hexagonal elpasolite Cs₂NaCrF₆
functional: r2SCAN+U
remark: the magnetic order is undecided
maximum atomic magnetic moment μ_max: 2.42 μ_B
saturation magnetisation μ_0M_s: 0.21 T
lowest energy among non-FM spin configurations, referenced to FM: 0.0 meV per magnetic atom